Computed values

Ir(111)-(2×2)-O (θ = 1/4, fcc sites), Sn atom (in ClSn; bonded to Cl, and to 3 Ir of the surface) of reacted SnCl4 (split into ClSn (on Ir) and 3 × Cl (on Ir)), surface coverage 0.98 nm⁻² by RPBE ΔSCF on r2SCAN+rVV10 geometries (remark: its lab check passed, but had no case like this; its calibration, in a metal, may not carry over; other products may be lower) -> Sn 3d5/2 BE (vs. E<sub>F</sub>, one-point calibration to experiment) 485.56 eV
uncovered (111) face of CoSi<sub>2</sub> with a terminal silicon–cobalt–silicon trilayer, Sn atom (bonded to 2 Cl, and to Si of the surface) of intact adsorbed SnCl4, surface coverage 0.91 nm⁻² by r2SCAN ΔSCF on r2SCAN+rVV10 geometries (remark: its lab check passed, but had no case like this; partly dissociated, with a bond stretched by over 18%; its calibration, in a metal, may not carry over; at best metastable, as a reacted form is lower) -> Sn 3d5/2 BE (vs. E<sub>F</sub>, one-point calibration to experiment) 486.28 eV